Simulation summary

[r2SCAN meta-GGA] In6PAs5 (P3m1), Ge substituting for In (site 2 of 6), 1 in 24: theoretical gap between filled and empty levels = 0.000 eV
[r2SCAN meta-GGA] wurtzite InN (P63mc), C substituting for N, 12.5% C: theoretical gap between filled and empty levels = 0.000 eV
[WC] In5GaN6 (P31m): theoretical gap between filled and empty levels = 0.000 eV
[HSEsol] BaSr2Ti3O9 (P-3m1), Ni substituting for Ti (site 1 of 2), 16.7% Ni: theoretical gap between filled and empty levels = 2.021 eV
[PBE+D3(BJ)] monoclinic BiSbTe3 (C2/m), neutral Bi on the Sb site, 30-site supercell: theoretical gap between filled and empty levels = 0.103 eV
[DFT-LDA] tetragonal mercury zinc telluride Hg3ZnTe4 (P-4m2), Cu replacing Hg (site 2 of 2), with 8.33% copper: theoretical gap between filled and empty levels = 0.000 eV
[DFT (PBE)] monoclinic yttrium scandium nitride YSc5N6 (P2/m), S replacing N (site 4 of 4), site fraction 1/12: theoretical gap between filled and empty levels = 0.000 eV
[DFT (PBE)] In2GaAl2Sb5 (Cm), Pb substituting for Al (site 1 of 2), 1 in 6: theoretical gap between filled and empty levels = 0.000 eV
[r2SCAN meta-GGA] GaAlN2 (P3m1), neutral Ga vacancy, 36-atom cell (remark: doubtful): theoretical gap between filled and empty levels = 0.446 eV
[GFN1-xTB (tight binding)] TiSSe, P replacing Se in a sheet, site fraction 1/12: theoretical gap between filled and empty levels = 0.000 eV
[DFT (PBE)] face-centered cubic Sr, substitutional La dopant, with 6.25% lanthanum: theoretical gap between filled and empty levels = 0.000 eV
[r2SCAN meta-GGA] monoclinic B2NP (Cm), neutral N self-interstitial, 36-site supercell: theoretical gap between filled and empty levels = 0.000 eV
[HSE06@PBE] alpha-quartz GeO2, N replacing O, with 5.56% nitrogen: theoretical gap between filled and empty levels = 3.216 eV, net spin moment of the cell = 1 μB, largest spin moment on one atom = 0.308 μB
[DFT (PBEsol)] GaAlNP (R3m), Mg substituting for Ga, 7.69% Mg: theoretical gap between filled and empty levels = 0.000 eV
[PBEsol+D3(BJ)] monoclinic BiSb3Te6 (Cm), neutral Te on the Sb site (site 2 of 3), 30-site supercell: theoretical gap between filled and empty levels = 0.000 eV
[HSE06 hybrid DFT] monoclinic In5P3Sb2 (Cm), neutral P on the In site (site 5 of 5), 30-site supercell: theoretical gap between filled and empty levels = 0.060 eV
[DFT (PBE)] triclinic indium aluminum arsenide In5AlAs6 (P1), Zn replacing In (site 2 of 5), site fraction 1/10: theoretical gap between filled and empty levels = 0.000 eV
[r2SCAN meta-GGA] trigonal Ge11Si (P3m1), neutral Ge monovacancy (site 6 of 11), 48-site supercell (remark: doubtful: the moment doesn't fit the electron count, so bands are partly filled on this k-mesh): theoretical gap between filled and empty levels = 0.000 eV
[DFT (PBEsol)] orthorhombic SnSi3Ge4 (Pmm2), neutral Ge monovacancy (next to 4 Si), 32-site supercell: theoretical gap between filled and empty levels = 0.000 eV
[r2SCAN+D3(BJ)] trigonal Zn6S4SeTe (P3m1), neutral Zn monovacancy (site 3 of 6), 36-site supercell: theoretical gap between filled and empty levels = 0.000 eV
[HSE06 hybrid DFT] tetragonal Al2PSb (P-4m2), neutral Al on the Sb site, 32-site supercell (remark: doubtful: the moment doesn't fit the electron count, so bands are partly filled on this k-mesh): theoretical gap between filled and empty levels = 0.000 eV, net spin moment of the cell = 1 μB, largest spin moment on one atom = 0.088 μB
[PBE+D3(BJ)] rhombohedral Cd5Se2Te3 (R3m): theoretical gap between filled and empty levels = 0.182 eV
[PBEsol+D3] trigonal indium arsenide InAs (P3m1): theoretical gap between filled and empty levels = 0.000 eV
[HSEsol] trigonal Bi6Te5Se (P3m1) (remark: doubtful: the step to a band edge, which was taken from another method's bands, may not hold here): theoretical gap between filled and empty levels = 0.184 eV
[PBE+rVV10L] trigonal W2S3Se (P3m1), neutral W monovacancy (next to 3 S and 3 Se), 24-site supercell (remark: doubtful: the moment doesn't fit the electron count, so bands are partly filled on this k-mesh): theoretical gap between filled and empty levels = 0.000 eV
[rSCAN] tetragonal sodium zinc arsenide NaZnAs (P4/nmm), neutral As on the Na site, 24-site supercell: theoretical gap between filled and empty levels = 0.000 eV
[DFT (PBEsol)] trigonal Al2GaPAs2 (P3m1), neutral As monovacancy (next to 3 Al and 1 Ga), 24-site supercell (remark: doubtful: the moment doesn't fit the electron count, so bands are partly filled on this k-mesh): theoretical gap between filled and empty levels = 0.000 eV
[PBE+D3(BJ)] triclinic BiAu2SbTe4 (P1), neutral Au monovacancy (site 1 of 2), 32-site supercell: theoretical gap between filled and empty levels = 0.000 eV
[PBE0@PBE] SnPb4S3Te2 (Cm), neutral Pb vacancy (site 1 of 4), 30-atom cell: theoretical gap between filled and empty levels = 0.926 eV
[r2SCAN meta-GGA] tetragonal yttrium indium gallium nitride YInGa2N4 (I-4), Pb replacing Y, site fraction 1/4: theoretical gap between filled and empty levels = 0.000 eV
[PBE+D3(BJ)] trigonal Al3Ga3As5Sb (P3m1), neutral Ga on the Al site (site 1 of 3), 36-site supercell: theoretical gap between filled and empty levels = 0.000 eV
[DFT (PBEsol)] rhombohedral SnPbSSe (R3m): theoretical gap between filled and empty levels = 0.075 eV